Calculated properties

[rev-vdW-DF2] a 4-layer stack of WSe2 in AbA BaB AcA CaC stacking, sites lettered from the bottom, anions in capitals (remark: not checked against measurements; sensitive to the choice of valence shells): interlayer binding energy (per interface) = 22.87 meV/Å²